Computed values

| compound | symmetry | case | functional | mean atomic volume [A^3/atom] |
|---|---|---|---|---|
| PbGe$_{7}$ | P-4m2 | - | DFT-r2SCAN | 24.9 |
| BiAu$_{3}$O$_{6}$ | Cmmm | - | DFT-r2SCAN | 13.9 |
| Pb5S2SeTe2 | I4mm | at 2 GPa | PET-OMAD-S (machine-learned potential) | 28.4 |
| TiZrThO$_{6}$ | Cm | uniaxial strain ε = -1.6% along [100] | DFT-r2SCAN | 13.8 |